half-Heusler LiMgSb: calculated and measured properties

Lattice constant a: calculated: GGA-PBEsol 6.607 Å | expt.: 6.61 Å; 6.62 Å (MgAgAs type); 6.6 Å (MgAgAs type); 6.623 Å (antifluorite type)